## monoclinic Nb5Se2S2 (No. 12)
r²SCAN results
net spin moment: 0.00 μB/atom

## orthorhombic HgCdTeS (No. 24)
r2SCAN+rVV10 results
net spin moment: 0.00 μB/atom

## orthorhombic Bi2MoO6 (No. 29)
r2SCAN+rVV10 results
net spin moment: 0.00 μB/atom

## scheelite-type calcium tungsten oxide
r2SCANh results
net spin moment: 0.00 μB/atom

## tetragonal NdPd4As2 (No. 136)
r²SCAN results
remark: 4f moments left out
net spin moment: 0.00 μB/atom

## orthorhombic Ni5GeO4(BO3)2 (No. 62)
r2SCAN+U results
net spin moment: 0.00 μB/atom

## Sr4SnN4 (P-1)
r²SCAN results
net spin moment: 0.00 μB/atom

## orthorhombic Ag2HgSiS4 (No. 31)
r2SCAN+rVV10 results
net spin moment: 0.00 μB/atom

## tetragonal Sc5Mg4 (No. 139)
GGA-PBEsol results
net spin moment: 0.15 μB/atom

## tetragonal Na2MgGeTe4 (No. 82)
r2SCAN+rVV10 results
net spin moment: 0.00 μB/atom

## trigonal PbGeTeO6 (No. 149)
r²SCAN results
net spin moment: 0.00 μB/atom

## orthorhombic BaAgIn4 (No. 63)
r2SCAN+rVV10 results
net spin moment: 0.00 μB/atom

## tetragonal BaY2PtO5 (No. 127)
r²SCAN results
net spin moment: 0.00 μB/atom

## tetragonal NaZnP (No. 129)
r²SCAN results
net spin moment: 0.00 μB/atom

## monoclinic Sb2OSeS (No. 12)
HSE06+D3 results
net spin moment: 0.00 μB/atom

## orthorhombic CaAgPO4 (No. 63)
r²SCAN results
net spin moment: 0.00 μB/atom

## orthorhombic strontium dialuminate (SrAl4O7) (No. 62)
r²SCAN results
net spin moment: 0.00 μB/atom

## LuSbS3 (P21/m)
r2SCAN+D4 results
net spin moment: 0.00 μB/atom

## tetragonal Nd2CoAl4Ge2 (No. 139)
r²SCAN results
remark: 4f moments left out
net spin moment: 0.00 μB/atom

## tetragonal YAgTe2 (No. 113)
HSEsol results
net spin moment: 0.00 μB/atom

## rhombohedral Pd2CuSi4 (No. 166)
r²SCAN results
net spin moment: 0.00 μB/atom

## orthorhombic VPtB (No. 63)
r²SCAN results
net spin moment: 0.00 μB/atom

## triclinic Ba9Nb2O(CN2)N8 (No. 2)
r2SCAN+rVV10 results
net spin moment: 0.00 μB/atom

## tetragonal In2SnS (No. 122)
r²SCAN results
net spin moment: 0.00 μB/atom